Calculated properties

2H-MoSe₂ (space group P63/mmc) with Ta replacing 3.12% of the Mo atoms (5.0×10²⁰ cm⁻³), neutral dopants periodically arranged in the layered bulk, cell fixed to the undoped r2SCAN+rVV10 one, spin-orbit interaction omitted | TASK on r2SCAN+rVV10 geometries (remark: not checked against measurements; the sampled k-points may miss some valleys) | valence band maximum relative to the Fermi level in the undoped crystal with the same hole density and a uniform neutralising background: 0.253 eV
Ge-site-doped SiGe (F-43m) with 8.7×10²⁰ B atoms per cm³ (3.7% of that sublattice), periodically doped ordered alloy, neutral impurities, r2SCAN cell parameters from before doping, excluding SOC | TASK on r2SCAN geometries (remark: not checked against measurements) | height of the valence-band maximum (VBM) above the Fermi energy: 0.358 eV | ε_c − ε_F: 1.426 eV